DFT results

We ran TASK on r2SCAN+rVV10 geometries on a shorted capacitor of monoclinic (P21/c) Hf0.5Zr0.5O2 (001) between Ti-ended TiN(111) electrodes (8 cation planes thick, ordered alloy, clamped to the polar phase's lattice, twofold axis a along the polar phase's long axis, rock-salt TiN strained to fit the film, abrupt single-domain model) (remark: the same calculation in HSE06 missed its lab check) and found that its mean of the top- and bottom-electrode barrier heights for electrons is 0.74 eV and its average p-type Schottky barrier height of the two interfaces is 4.42 eV.

When a hexagonal wurtzite Zn0.67Mg0.33O(0001) slab between the N-terminated (111) surfaces of two NbN electrodes shorted together (film thickness 8 cation planes, less abundant cation ordered in zigzag chains, rock-salt-structured NbN strained in-plane to match the film, atomically sharp interfaces, single-domain state) is calculated with r2SCAN+rVV10 (remark: the same calculation in HSE06 missed its lab check; an electrode reconstructed; a band edge is near the Fermi level in r2SCAN+rVV10, so carriers may spill into the film), the electron injection barrier at the electrode from which the polarization points away is 0.06 eV, the electron barrier height for polarization directed toward the interface is 0.27 eV, the depth of the valence-band maximum below the electrode Fermi level (P away from the interface) is 2.09 eV and the hole SBH at the interface on the head side of the polarization vector is 1.88 eV.

We ran TASK on r2SCAN+rVV10 geometries on a short-circuited metal-ferroelectric-metal capacitor of P4mm PbZr0.5Ti0.5O3(001) with RuO2-terminated SrRuO3(001) as the metal (17 cation planes thick, ending in PbO, ordered alloy, cubic perovskite SrRuO3 strained to fit the film, abrupt single-domain model) (remark: the same calculation in HSE06 missed its lab check; sensitive to spin) and found that its electron injection barrier at the electrode from which the polarization points away is 2.30 eV, its electron barrier height for polarization directed toward the interface is 0.95 eV, its depth of the valence-band maximum below the electrode Fermi level (P away from the interface) is 1.13 eV and its hole SBH at the interface on the head side of the polarization vector is 2.48 eV.

When a short-circuited Pt(111)/wurtzite AlN(0001)/Pt(111) capacitor (monodomain ferroelectric 6 cation layers thick, fcc Pt constrained to its in-plane lattice, abrupt interfaces) is calculated with LDA on r2SCAN+rVV10 geometries (remark: the same calculation in HSE06 missed its lab check; the film is so thin that its interfaces distort its middle; an electrode reconstructed), the electron injection barrier at the electrode from which the polarization points away is 3.10 eV, the electron barrier height for polarization directed toward the interface is 3.08 eV, the depth of the valence-band maximum below the electrode Fermi level (P away from the interface) is 1.22 eV and the hole SBH at the interface on the head side of the polarization vector is 1.24 eV.